DFT results

At the PBE0-D3(BJ) level, the gas-phase reaction FeF → Fe + F (remark: a ground state's spin is unsure) shows a Fe-F distance to the leaving ligand in the reactant of 1.777 Å, a total Wiberg-Mayer bond order to the leaving ligand of 0.50, a relaxed force constant of the bond that breaks of 362 N/m, a Bader charge on the leaving ligand in the reactant of -0.74 e and an electronic dissociation energy to unrelaxed fragments of 466 kJ/mol.